formula, symmetry, system, functional, remark, result, observed
AgCo, -, "thin (112̄0)-oriented layer, ~8 Å thick, outermost Ag replaced by Pd", GGA-PBEsol, -, avg. NN distance r_NN 2.441 Å; separation of the outermost nuclei along the surface normal 6.813 Å; nearest-neighbour separation between a substitutional atom and the host film 2.576 Å, -
GaMgN₄ScSn, Pm, "Si_N defect (next to 1 Ga, 2 Mg and 1 Sn), ε_biaxial = +3.6%, strain plane (100) in the ordered-cell basis, doping level 1/16", r²SCAN, -, total spin moment per cell 1 μ_B; highest spin moment of any atom 0.232 μ_B, -
CrKS₂, R3̄m, "Sr_K defect, on 1 of 7 sublattice sites", vdW-DF-cx, "doubtful: the moment doesn't fit the electron count, so bands are partly filled on this k-mesh", total spin moment per cell 21.81 μ_B; highest spin moment of any atom 3.213 μ_B, -
CdSb, Pbca, -, r²SCAN, -, calculated band gap 0.36 eV, band gap = 0.5 eV
MoS₃SeW, P3m1, "Bi_Se defect, on 1 of 4 sublattice sites", PBE+D3(BJ), -, lattice parameter a 3.184 Å; c lattice constant 12.50 Å; average bond length at the dopant site (3 nearest neighbors) 2.870 Å; change in average atomic volume 2.047 %, -
cubic InN, -, "O_N defect, on 1 of 16 sublattice sites", vdW-DF-C09, doubtful: it includes the strain energy of another functional's geometry, substitution energy -2.31 eV, -
C₅Hf₃W₃, Cm, "W_Hf[0] defect (site 2 of 2), supercell size: 33 atoms", GGA-PBE, -, density of states within about 0.4 eV of the Fermi energy 0.362 states/eV per atom, -
Al₂SeTe, -, "As_Te defect in a sheet, on 1 of 9 sublattice sites", HSE, doubtful, ionization potential (IP) 5.67 eV, -
Al₂GaN₃, P3m1, "Ga_Al[0] defect (site 1 of 2), 24-atom host supercell, chemical potentials taken from the elemental phases", DFT-LDA, doubtful: it includes the strain energy of another functional's geometry, E_form 1.85 eV, -
vacancy-ordered double perovskite Cl₆Cs₂W(110), -, 3.6 Å slab, GGA-PBEsol, -, surface energy per unit area 0.13 J/m2, -
cubic CoSe2, Pa-3, "(001) surface, 11.7 Å film", r²SCAN, -, density of states within about 0.2 eV of the Fermi energy 0.244 states/eV per atom; spin polarisation in the vicinity of the Fermi level 99.18 %; highest spin moment of any atom 1.123 μ_B, -
As₂BaGa₂(010), P2₁/c, 14.8 Å slab, HSE06@PBE, -, ionization potential (IP) 3.82 eV, -
delafossite AlAuO₂(112̄0), R3̄m, 7.2 Å slab, GGA-PBEsol, -, surface energy per unit area 1.43 J/m2, -
MoP₂Zr(112̄0), P6̄m2, 4.9 Å slab, GGA-PBE, -, density of states within about 0.2 eV of the Fermi energy 0.497 states/eV per atom, -
HfNi2Si2, I4/mmm, "(100) surface, 7.5 Å film", revPBE, -, surface energy per unit area 2.25 J/m2, -
AsGaILi(112̄0), R3m, 8.3 Å slab, GGA-PBE, -, avg. NN distance r_NN 2.559 Å; film thickness measured between the outermost atomic centers 6.965 Å; minimum nearest-neighbour distance 2.384 Å, -
Ge₂Si₂TiW, C2, -, GGA-PBEsol, -, density of states within about 0.4 eV of the Fermi energy 0.397 states/eV per atom, -
CoGeIrSi, P2₁, "Ge_Si[0] defect, 32-atom host supercell, chemical potentials taken from the elemental phases", r²SCAN, doubtful: it includes the strain energy of another functional's geometry, E_form 0.81 eV, -
InGaSe2, R3m, "sheet, 1 layer", PET-MAD-S 1.6+D3(BJ) (machine-learned potential), -, enthalpy of formation -0.59 eV/atom, -
S, P3121, "Bi substituting for S, 1 in 27", HSE06@PBE, doubtful, calculated widest gap in the density of states around E_F 1.564 eV, undoped S (Fddd): band gap = 2.6 eV (300 K)
GeSn, R3̄m, -, GGA-PBE, -, density of states within about 0.4 eV of the Fermi energy 0.082 states/eV per atom, -
AsCuMg(001), P4/nmm, 19.0 Å slab, RPBE, -, electron work function 3.17 eV, -
Mn2Sb, P4/nmm, -, GGA-PBEsol, not the ground state, density of states within about 0.2 eV of the Fermi energy 0.933 states/eV per atom; spin polarisation in the vicinity of the Fermi level -6.90 %; highest spin moment of any atom 2.859 μ_B, "ordered moment = 3.87 μB (Cu2Sb type, for Mn, site M(II))"
tetragonal BaO2, I4/mmm, "(001) surface, 10.1 Å film", optB86b-vdW, -, conduction band minimum below the vacuum level 2.10 eV, -